DFT results

Compound	Symmetry	System	Method	Remark	Result
non-crystalline In-Ga oxide of metal composition In:Ga = 1:2	-	In atom (neighbours O at 2.04, 2.07, 2.07 and 2.13 Å; nearest metal Ga at 3.23 Å; 4.82 Å from the defect) at an O vacancy holding two H (charge +1; as two H on metals; the missing O was bonded to 1 In and 2 Ga; nearest metals Ga at 1.8 Å, In at 2.4 Å, In at 3.1 Å, Ga at 3.3 Å and Ga at 3.4 Å)	r2SCAN meta-GGA	a learned potential made the glass; this method's Ga and In couplings were 30 to 70% too small in two measured radicals; the isotropic part lacks core polarization; this form is never the stable one in HSE06	isotropic hyperfine interaction with the indium-115 nucleus 33.5 MHz; smallest-magnitude eigenvalue of the In-115 hyperfine matrix 31.8 MHz; ¹¹⁵In HFCC (intermediate-magnitude principal component) 32.1 MHz; A_max(¹¹⁵In) (hyperfine principal value of largest magnitude) 36.6 MHz
monoclinic hafnium dioxide	-	chromium dopant on a hafnium site (Cr(Hf)), spin-polarized, total moment 2 μB at charge state +2 and 1 μB at charge state +1	r²SCAN + one-dimensional multiphonon theory with HSE06 coupling	the same atoms are lower as another defect; the spin is unsure; one charge would lose its carrier to a band; the host also self-traps holes; from an extrapolated curve; such values missed their lab check badly, and real capture can be far faster	σp(T = 300 K) for direct multiphonon capture of a hole at a defect of charge +1 8.3e-24 cm²
gas-phase dissociation SiMe3(NEtMe) → SiMe2(NEtMe) + CH3	-	-	PBE0-D3(BJ)//ωB97X-D3(BJ)	not checked against measurements	BDE at 0 K 3.70 eV
bond scission of adsorbed CH3OH that gives CH3O* and H* on rhodium (211)	-	-	harmonic transition-state theory on r²SCAN+rVV10//rev-vdW-DF2	the same calculation in rev-vdW-DF2 missed its lab check on barriers; the slab's lower magnetic state isn't used	base-10 logarithm of the forward reaction rate constant in s⁻¹ at 200 °C 9.0; base-10 logarithm of the forward reaction rate constant in s⁻¹ at 300 °C 9.6; base-10 logarithm of the forward reaction rate constant in s⁻¹ at 400 °C 10.1; base-10 logarithm of the per-site reverse rate constant in s⁻¹ at 300 °C and unit coverages 3.9; base-10 logarithm of the reactive sticking coefficient at 300 °C 0.0
polar orthorhombic (Pca21) Hf0.5Zr0.5O2 with Pb on 6.25% of the cation sites and compensating vacancies on 3.12% of the O sites	-	stress-free, one quasi-random Hf15Zr15Pb2O62 cell	HSE06 hybrid DFT	not checked against measurements	bulk modulus (Voigt–Reuss–Hill average) 184 GPa; VRH shear modulus 99 GPa
gas-phase dissociative ionization e⁻ + SiMe2 → SiMe⁺ + CH3 + 2 e⁻	-	-	CCSD(T)//ωB97X-D3(BJ)	not checked against measurements	minimum energy thermochemically required for the reaction at 0 K 10.15 eV
tetragonal SrTiO3	I4/mcm	vacancy of Sr next to interstitial H, charge -1, atom: Sr with 12 O at 2.67 to 2.86 Å, 3.9 Å from the defect	PBEsol ΔSCF on r²SCAN geometries	such values missed their lab check, which had only other elements	Sr 3d XPS chemical shift relative to the defect-free host 0.10 eV
Lu-doped rutile TiO2 with 2 Lu replacing Ti and 1 O vacancy per 16 formula units	-	most stable arrangement identified, P1 cell fully relaxed at 0 GPa	r²SCAN+rVV10	not checked against measurements; the rutile cell can't hold a distortion that may lower it	ECN of Lu 6; maximum displacement of lutetium atoms from their ideal sites 0.17 Å; maximum displacement of oxygen atoms from their ideal sites 0.29 Å
gas-phase reaction AlBr3 → AlBr2 + Br	-	-	a collision-limit estimate on ωB97M(2)//PBE0-D3(BJ)	not checked against measurements	log10(k∞,max/s⁻¹) at 200 °C -27.8; log10(k∞,max/s⁻¹) at 300 °C -20.0; log10(k∞,max/s⁻¹) at 400 °C -14.5
gas-phase reaction MoH2Cp2 + Si(OH)(OSiH3)3 → MoHCp2(OH) + SiH(OSiH3)3	-	second reactant: a molecular model of a lone silanol; surface modeled: silica	ωB97X-D3(BJ)	-	singlet TS entropy relative to isolated reactants (T = 298 K, p = 1 bar) -226.7 J/(mol K); ΔE_ZPE (singlet TS minus separated reactants) 8.4 kJ/mol
the reaction CH3C* → CH2C* + H* on Ni(111)	-	-	rev-vdW-DF2	-	C-H bond length in the transition state (breaking bond) 1.57 Å; TS imaginary mode frequency with a frozen slab (absolute value) 985 cm^-1; q_Bader(ads) at the TS -0.41 e; ZPE(TS) − ZPE(reactant state) -0.14 eV
2×1-reconstructed Si(100) with both atoms of each dimer terminated by one H apiece	-	full inhibitor layer of aniline (bound by aniline → C6H6N* + H*, opening a bond of the surface), 1.18 nm² surface unit cell, packing density 3.4 molecules/nm²	r²SCAN+rVV10	this layer may not form	diameter of the largest gap after removing the most weakly bound molecule 3.3 Å; θ_vdW 0.95; diameter of the largest pinhole in the layer 1.0 Å; average layer height above the surface, taken at the molecules' uppermost atoms 5.3 Å
Ta(NH3)Cl adsorbed on the N-terminated (10-11) surface of ε-TaN	-	-	rev-vdW-DF2	this method missed its lab check; some starts fell apart, so it may be short-lived	E_f (vs. Ta(s), HCl(g), NH3(g), H2(g)) -2.68 eV
Ni + Te system (two neutral atoms in free space)	-	lowest-energy electronic solution found, interaction potential in units of the bare nucleus–nucleus Coulomb energy	scalar-relativistic r²SCAN	not checked against measurements	screening function at r = 1.3 Å 0.00231; screening function at r = 1.4 Å 0.00149; screening function at r = 1.5 Å 0.000917; screening function at r = 1.6 Å 0.000507; screening function at r = 1.8 Å 1.18e-05; screening function at r = 2 Å -0.000224
tetragonal Cu2SrSi2	No. 139	structure optimized with r2SCAN	HSE06 hybrid DFT	-	specific Sharvin conductance, (001) plane 0.665 ×10¹⁵ S/m²; specific Sharvin conductance, (100) plane 0.568 ×10¹⁵ S/m²; specific Sharvin conductance, (110) plane 0.552 ×10¹⁵ S/m²; specific Sharvin conductance, (101) plane 0.587 ×10¹⁵ S/m²; specific Sharvin conductance, (111) plane 0.564 ×10¹⁵ S/m²
polar o-HfO2 with 3.12% of the cations replaced by Sr and 1.56% of the O sites left vacant as compensation	-	stress-free, one Hf31SrO63 SQS, monodomain, 1 = long axis, 3 = polarization direction with fluorite as the nonpolar reference	r2SCAN meta-GGA	not checked against measurements	piezoelectric stress coefficient e33 -1.26 C m⁻²; piezoelectric stress coefficient e31 -1.74 C m⁻²; piezoelectric stress coefficient e32 -1.54 C m⁻²; piezoelectric stress coefficient e15 -0.31 C m⁻²; piezoelectric stress coefficient e24 0.54 C m⁻²